Computed values

Q: What does LDA give for ordered MgS0.2Se0.8 (I4/mmm) (+0.75% biaxial strain in the (001) plane)?
A: The direction-averaged optical dielectric constant is 6.522, the polarization-averaged long-wavelength refractive index is 2.554 and the birefringence (ne − no) is -0.012.

Task: estimate the PBEsol result for MgZrIrIn (F-43m) (-1.5% uniaxial strain along [110]) (remark: doubtful).
Answer: direction-averaged optical dielectric constant 20.32 and polarization-averaged long-wavelength refractive index 4.508

Task: estimate the PBEsol result for MgCd2Te3 (P3m1) (remark: doubtful).
Answer: direction-averaged optical dielectric constant 7.623 and polarization-averaged long-wavelength refractive index 2.761

Q: What does PBEsol+D3(BJ)-ATM give for Mg4Se3Te (Cm)?
A: The direction-averaged optical dielectric constant is 5.027 and the polarization-averaged long-wavelength refractive index is 2.242.